First-principles data

Compound  Case  Functional  Remark  Incremental reaction energy per added molecule (3.11 → 4.66 nm⁻², negative if exothermic) [eV]
bare SnO$_{2}$(110) in the rutile structure  ordered monolayer of the carboxylic acid C12H22O2 (R-COOH → RCOO* + H*, R = undec-10-enyl, H* on a surface anion)  optB88-vdW on rev-vdW-DF2 geometries  not checked against measurements; sensitive to the slab's thickness; a small difference, which magnifies errors; at one density or more, not every molecule is bonded to the surface; at one density or more, protons moved, so the layer isn't quite the equation's product  -2.2